| compound | space group | case | functional | unit-cell edge length a [Å] | c-axis length [Å] | density ρ [g/cm^3] | average nearest-neighbor distance [Å] | shortest Se–neighbor distance in the first coordination shell [Å] | longest Se–X distance (X = first-shell neighbor) [Å] |
|---|---|---|---|---|---|---|---|---|---|
| trigonal Ga4Te3Se | P3m1, no. 156 | +2% uniaxial strain along [0001] | r2SCAN+D3(BJ) | 3.991 | 17.07 | 5.224 | 2.524 | 2.535 | 2.535 |